Computed values

## SrY2Ag2Al7 (space group R-3m)
r²SCAN results
volume: 20.1 Å³ per atom

## Y6NiSe5 (space group C2/m)
r²SCAN results
sunlight absorbed by an opaque piece: 62 %
daylight through a 10 nm film: 59 %
width of hyperbolic range: 0.00 eV
mean interband ε2 from 800 to 2500 nm: 19

## CsSiBO4 (space group Pna21)
r²SCAN shifted to the HSE06 gap results
onset of direct absorption at 1 per μm: 7.85 eV
calculated onset above band gap: 0.69 eV
onset of direct absorption at 10 per μm: 8.76 eV
direct absorption at 589 nm: 0.00 per μm
efficiency of an ideal solar cell 0.5 μm thick by direct absorption: 0.0 %

## Li3LaSm2Se6 (space group C2/m)
HSE results
remark: 4f levels left out
calculated least direct gap: 2.78 eV

## Sr3MgGe2O8 (space group P-3m1)
r²SCAN results
calculated band gap: 4.65 eV

## Li4Sm3DyTe8 (space group R-3m)
r²SCAN+rVV10 results
mean electron mass: 0.43 electron masses

## AsPS3 (space group Ima2)
r²SCAN+rVV10 results
hole mass (along b): 0.32 m_e
hole mass (along c): 5.9 m_e
hole mass (along a): 21 m_e

## Ca2In5Bi (space group Pbam)
r²SCAN results
unscreened plasma energy of free electrons: 5.42 eV
least unscreened plasma energy over polarisations: 5.33 eV
lowest plasmon: 11.42 eV
plasmonic quality −ε1/ε2 at 633 nm: 1.4
sunlight absorbed by an opaque piece: 19 %
daylight through a 10 nm film: 23 %

## Au5Ga2Ge2 (space group C2/m)
r²SCAN results
resistivity times mean free path along worst axis: 16.4 ×10⁻¹⁶ Ω m²

## Bi4GeSe7 (space group P-3m1)
r²SCAN+rVV10 results
mean Bader charge (Bi): 1.09 e
mean Bader charge (Ge): 0.75 e
mean Bader charge (Se): -0.73 e

## CaAl2Si2O8 (space group P-1)
r²SCAN results
volume: 13.1 Å³ per atom

## Pt3Au7 (space group C2/m)
r²SCAN results
interband ε2 (3 eV): 11
interband ε2 (5 eV): 5.3